Calculated properties

decomposition of adsorbed MoOBr3 to adsorbed MoOBr2 and adsorbed Br on the silicon-terminated (10-11) face of hexagonal MoSi2 / RPBE//rev-vdW-DF2 (remark: the surface itself rearranges; no saddle, as the path falls straight to the products; the top lies below the separated reactants or products) / energy of the proposed path's top above the adsorbed reactant -0.12 eV
a 2-atom Mn cluster on bare Ge(100), with buckled dimers (p(2×2)), lowest form found, including any reaction with the surface / HSE06+D3(BJ)//r2SCAN+rVV10 (remark: the same calculation in r2SCAN+rVV10 missed its lab check; it reacts with the surface, and a lower structure may well be missing; its magnetic state differs between methods) / binding energy per atom against free atoms (positive if bound) 2.34 eV
reactant complex of the gas-phase abstraction MoH2Cp2 + NH2 → MoHCp2 + NH3, spin multiplicity 2 / PW6B95-D3(BJ)//ωB97X-D3(BJ) (remark: not checked against measurements) / enthalpy at 298 K relative to the separated reactants -14.5 kJ/mol
amorphous Ga-Zn mixed oxide with a molar Ga-to-Zn ratio of 1:1, 90 O atoms, defect-free, melt-quenched sample 2 / r²SCAN (remark: not checked against measurements; a learned potential made the glass) / standard deviation over atoms of the initial-state O 1s shift 0.38 eV / lowest initial-state O 1s binding-energy shift (relative to their mean) -0.78 eV / highest initial-state O 1s binding-energy shift (relative to their mean) 0.87 eV
free pair of neutral yttrium and tin atoms, classical trajectories on the repulsive branch of the lowest potential curve found, at the stated c.m. energy / scalar-relativistic PBE0 (remark: not checked against measurements) / momentum-transfer cross section (at 100 eV) 5.39 Å² / momentum-transfer cross section (at 300 eV) 3.33 Å² / momentum-transfer cross section (at 1000 eV) 1.85 Å² / momentum-transfer cross section (at 3000 eV) 0.980 Å²
otherwise bare Si(001)-(2×1), reaction SiHCl2* → SiCl2* + H* (decomposition of an adsorbed fragment; the group's H moves to a surface Si atom that is three or more bonds from its site, and its Si atom bonds to a surface Si atom that is two bonds from its site) at the two atoms of one dimer (Si-SiHCl2 and Si-H), in-plane supercell area 2.36 nm² / HSE06-D3(BJ)//r2SCAN+rVV10 (remark: not checked against measurements) / reaction energy -0.91 eV
bare TiN(100) surface, reaction Ru(tmm)(CO)3 → Ru(tmm)(CO)2* + CO* (Ru(tmm)(CO)3 = tricarbonyl(trimethylenemethane)ruthenium) at a full inhibitor layer of hexanethiol (bound by HexSH → C6H13S* + ½ H2; 5.6 per nm²), less one molecule per cell,, 10 Pa gas pressure, 1.78 nm² cell / transition-state theory on rev-vdW-DF2//r2SCAN+rVV10 (remark: not checked against measurements; a higher saddle may lie on the way; from a constrained structure, not a true saddle; its electronic state is in doubt; the product can fall back, so it assumes a further step that takes 1 s; with estimated vibrations) / log10 of the net rate per site in s⁻¹, ignoring competing reactions (150 °C) -36.1 / log10 of the net rate per site in s⁻¹, ignoring competing reactions (250 °C) -31.8 / log10 of the net rate per site in s⁻¹, ignoring competing reactions (350 °C) -28.9
P21/c-phase Hf0.5Zr0.5O2 with 12.5% of cation sites Gd, 6.25% of cation sites Ge and 3.12% of O sites vacant to compensate charge, zero stress, one Hf13Zr13Gd4Ge2O62 special quasirandom structure (SQS) / r2SCAN+rVV10 (remark: not checked against measurements) / energy relative to the polar Pca21 phase -5.1 meV per formula unit
the gas-phase dissociative electron attachment e⁻ + TaF2Cl3 → TaFCl3⁻ + F / ωB97M-V//ωB97X-D3(BJ) (remark: not checked against measurements; spin-contaminated) / thermochemical threshold energy at 0 K 3.52 eV
amorphous SiO2 surface with an OH density of 4.1 nm⁻², reaction Ru(tmm)(CO)3 → Ru(tmm)(CO)2* + CO (Ru(tmm)(CO)3 = tricarbonyl(trimethylenemethane)ruthenium) at a full inhibitor layer of butylphosphonic acid (bound by BuPO3H2 + OH* → PC4H10O3* + H2O; 3.4 per nm²), 10 Pa gas pressure, 1.45 nm² cell / transition-state theory on optB88-vdW//r2SCAN+rVV10 (remark: not checked against measurements; from a constrained structure, not a true saddle; one patch of a glass that a learned potential made; the final products' energy is unknown; the slab has a lower form; with estimated vibrations) / log10 of the net rate per site in s⁻¹, ignoring competing reactions (150 °C) -35.8 / log10 of the net rate per site in s⁻¹, ignoring competing reactions (250 °C) -29.3 / log10 of the net rate per site in s⁻¹, ignoring competing reactions (350 °C) -24.9
(0001) face of 4H-SiC with one hydrogen atom bonded to every surface silicon atom, etch step (*C)3SiH + O(g) → (*C)3Si• + OH(g) (O• taking H), A_cell = 0.98 nm² / HSE06-D3(BJ)//r2SCAN+rVV10 (remark: not checked against measurements; on the hexagonally stacked one of this polytype's two terraces; other bonds change too) / reaction energy (from the separated reactants to the separated products) -0.61 eV / reaction energy (from the separated reactants to the adsorbed products, before desorption) -2.06 eV / desorption energy of the gaseous product 1.45 eV
cyclic CH2CH2CH2CHCH adsorbed on the Si-terminated TiSi(210) surface (lattice parameters b < c < a) / RPBE//rev-vdW-DF2 (remark: the same calculation in rev-vdW-DF2 missed its lab check) / adsorption energy (negative if bound) 0.06 eV / formation energy (against CH4(g) and H2(g)) 5.43 eV
GaP in F-43m, arsenic on a phosphorus site at an antiphase domain boundary lying on (110), laterally shifted from the ideal geometry, q = 0, referenced to the corresponding bulk site / r2SCAN (VASP) (remark: not checked against measurements; the reference site may not be converged) / site energy (1.0 Å from the fault's middle, beside 1 P and 3 Ga) 0.021 eV / site energy (2.9 Å from the fault's middle, beside 4 Ga) 0.033 eV / site energy (4.8 Å from the fault's middle, beside 4 Ga) -0.008 eV / site energy (6.8 Å from the fault's middle, beside 4 Ga) 0.024 eV
Pca2₁ Hf0.5Zr0.5O2 with 3.12% Be on cation sites, compensated by vacancies on 1.56% of O sites, (111) layer strained biaxially by +2%, random alloy modelled by a single Zr16Hf15BeO63 SQS, no domain walls, long axis as 1 and polarization direction as 3, fluorite taken as the nonpolar reference / r²SCAN (remark: not checked against measurements) / elastic constant C11 253 GPa / elastic constant C22 369 GPa / elastic constant C33 364 GPa / elastic constant C23 111 GPa / elastic constant C13 66 GPa / elastic constant C12 93 GPa
Si–Ge hydrolysis (cluster: SiH(GeH3)(SiH3)-GeH3, model for: SiGe, reagent and solvent: water), associative reaction in pure water with 3 more waters included explicitly / PBE0-D3(BJ)/SMD//B3LYP-D4 (remark: this method missed its lab check; the change with temperature is unreliable; rough, as its top isn't a saddle; ωB97M-V's barriers for Ge and SiGe are far above those from measured etch rates) / log10 of the Eyring rate per bond in s⁻¹ (80 °C, in pure water) -6.8 / log10 of the Eyring rate per bond in s⁻¹ (160 °C, in pure water) -4.6
formation of the Br⁺ fragment ion from gaseous PdOBr⁺ by neutral loss of PdO / ωB97M-V//ωB97X-D3(BJ) (remark: not checked against measurements; a ground state's spin is unsure; spin-contaminated) / dissociation energy at 0 K 4.10 eV
amorphous In-Ga mixed oxide with a molar In-to-Ga ratio of 3:1, Ga atom (with a share of the trapped electrons; neighbours O at 1.86, 1.89 and 1.90 Å; nearest metal In at 2.59 Å; 2.46 Å from the defect) at interstitial H (charge -1; as a hydroxyl; nearest metals Ga at 2.5 Å, In at 2.6 Å, In at 2.9 Å, Ga at 3.0 Å and In at 3.1 Å) / r²SCAN (remark: such values missed their lab check; a learned potential made the glass; metals trap two of the electrons, and in HSE06 such forms are almost never as stable as charge +1) / quadrupole coupling C_Q of ⁷¹Ga -14.3 MHz / field-gradient asymmetry η 0.63
ionizing collision of an electron with a free C2F5Cl molecule producing CF3CFCl + F⁺ + 2e, parent molecule: chloropentafluoroethane / r2SCAN-D4//ωB97X-D3(BJ) / thermochemical threshold energy at 0 K 22.33 eV
amorphous HfO2 on amorphous In3GaZn2O8, Hf atom (bonded to 5 O at 1.93 to 2.11 Å; 4.5 Å from the defect's centre; 1.5 Å into the amorphous HfO2 from the interface) at an O vacancy with added H (charge +1; 0.4 Å into the amorphous HfO2 from the interface) in a stack / HSE06 ΔSCF (remark: atoms' shifts narrowly missed their lab check; one small model of the interface; atoms move off their sites; the passivant doesn't stay bonded at the defect; the frozen core made Hf's shifts 21% too large in test molecules) / core-level Hf 4f binding-energy shift (relative to the mean line inside the amorphous HfO2 without the defect) 0.01 eV
H_i in a-In-Ga-Zn-O (In:Ga:Zn = 5:1:6), mean across sites / r2SCAN + transition-state theory (remark: a learned potential made the glass; not checked against measurements; in r2SCAN it would probably ionise first at some sites) / log10 of the lowest-barrier hop's rate per second (charge -1, H moves among the metals, at 100 °C) 2.7 / log10 of the lowest-barrier hop's rate per second (charge -1, H moves among the metals, at 250 °C) 5.7 / log10 of the lowest-barrier hop's rate per second (charge -1, H moves among the metals, at 400 °C) 7.3
the reaction BH2OC(CF3)(CHC(CF3)(O))* → hfac* + BH2* on Rh(111), hfac: hexafluoroacetylacetonate / RPBE//rev-vdW-DF2 (remark: not checked against measurements; a bond is so stretched that an adsorbate may be little more than its pieces) / reaction energy (each species adsorbed separately) 0.14 eV
amorphous mixed oxide of indium, gallium and zinc in the atomic proportions 3:1:2, O atom (bonded to 2 Ga and 1 Zn; to 1 In, 2 Ga and 1 Zn without the defect; 2.70 Å from the defect) at an O vacancy (charge +2; the missing O was bonded to 1 In, 1 Ga and 2 Zn; nearest metals Ga at 1.9 Å, In at 2.4 Å, Zn at 2.4 Å, Zn at 2.9 Å and Zn at 3.0 Å) / HSE06 on r2SCAN geometries (remark: such values missed their lab check; a learned potential made the glass; includes a lasting rearrangement of the glass) / quadrupole coupling C_Q of ¹⁷O 5.38 MHz
C2 on Ru(0001) with 5.9 preadsorbed N atoms per nm², slab cell with a surface area of 1.02 nm² / rev-vdW-DF2 (remark: this method missed its lab check on clean surfaces; the layer rearranges into a higher form than its reference, and a lower one may exist) / formation energy (against CH4(g) and H2(g)) 3.81 eV / change in adsorption energy from the clean surface (positive if weaker) 0.87 eV
K6ZnBi5 in Pmmn, relaxed using the r2SCAN functional, a the shortest axis and b the longest / PBEsol + Boltzmann transport with a constant mean free path (remark: the same calculation in r2SCAN missed its lab check; without dispersion, so weakly bound layers or chains may lie too far apart; its Fermi surface is small, so slight doping could change this greatly; the mean Hall coefficient's sign depends on the scattering that is assumed; so anisotropic that a polycrystal's value can lie far from the mean; numerically unsure, as it hardly conducts in one direction) / ordinary weak-field Hall coefficient at 295 K (negative if electron-like) (field along a) -442 ×10⁻¹⁰ m³/C / ordinary weak-field Hall coefficient at 295 K (negative if electron-like) (field along b) 27.4 ×10⁻¹⁰ m³/C / ordinary weak-field Hall coefficient at 295 K (negative if electron-like) (field along c) 42.3 ×10⁻¹⁰ m³/C / ordinary weak-field Hall coefficient at 295 K (negative if electron-like) (averaged over directions) -124 ×10⁻¹⁰ m³/C
ionizing collision of an electron with a free GeH(NH2)3 molecule producing Ge(NH2)3 + H⁺ + 2e / B2GP-PLYP-D3(BJ)//ωB97X-D3(BJ) (remark: not checked against measurements) / thermochemical threshold energy at 0 K 16.96 eV
β-Si3N4 in P6_3/m, silicon-site arsenic (As_Si), net spin moment: 0 μB for charge -1, 1 μB for charge -2 / r²SCAN (remark: it has rearranged away from the named sites; one charge is never the lowest (negative U)) / mass-weighted displacement ΔQ between the charge states (-1/-2) 3.27 amu^½ Å / largest displacement of an atom between the charge states (-1/-2) 0.34 Å
In2O3 in the Ia-3 structure with 3.12% substitution of In by Lu (9.5×10²⁰ cm⁻³), dopants: neutral and periodic, site neighbors: 6 O, lattice: undoped r2SCAN, site symmetry: 2, SOC: off / LAK on r2SCAN geometries (remark: not checked against measurements; another form is close in energy, and other methods may prefer it) / band velocity relative to the undoped band's (corrected for the array's band folding, conduction band, at the level that one electron per dopant would reach) 0.98 / spectral weight kept by the unfolded band (conduction band, at the level that one electron per dopant would reach) 98 % / share of the band on Lu (conduction band, at the level that one electron per dopant would reach) 0.6 % / share of the band on the replaced atom before doping (conduction band, at the level that one electron per dopant would reach) 1.7 %
second transition state in the aqueous cleavage of the Si-Br bond of Si(SiH3)3-Br (a cluster model of silicon after a halogen's etch) by water, 3 further explicit waters, in pure water, associative path; at this point: Si-Br breaks and H transfer / ωB97M-V/SMD//B3LYP-D4 / Si-Br Wiberg bond order (bond to the leaving group) 0.17 / intrinsic atomic orbital charge on the central Si 0.40 e / intrinsic atomic orbital charge on the leaving Br -0.74 e
the reaction AlH2Cl* → AlHCl* + H* on Ir(111) / r2SCAN+rVV10//rev-vdW-DF2 (remark: the same calculation in rev-vdW-DF2 missed its lab check) / energy of the transition state relative to the gas-phase reactant -4.59 eV
gas-phase reaction GaH3 + HF → GaH2F + H2 / transition-state theory on PBE0-D3(BJ) (remark: not checked against measurements; the barrier from the reactants' complex may be much higher) / log10 of the rate per molecule in s⁻¹ under 100 Pa of the co-reactant (200 °C) 2.5 / log10 of the rate per molecule in s⁻¹ under 100 Pa of the co-reactant (300 °C) 2.7 / log10 of the rate per molecule in s⁻¹ under 100 Pa of the co-reactant (400 °C) 2.9
gas-phase ion-pair formation e⁻ + BCl2(NMe3) → BCl2⁻ + NMe3⁺ + e⁻ / PBE0-D3(BJ)//ωB97X-D3(BJ) (remark: not checked against measurements) / thermochemical threshold energy at 0 K 7.86 eV
gas-phase reaction P(OiPr)3 → P(OH)(OiPr)2 + propene / transition-state theory on ωB97M(2)//PBE0-D3(BJ) (remark: not checked against measurements) / log10 of the high-pressure rate constant in s⁻¹ (200 °C) -13.0 / log10 of the high-pressure rate constant in s⁻¹ (300 °C) -8.3 / log10 of the high-pressure rate constant in s⁻¹ (400 °C) -5.0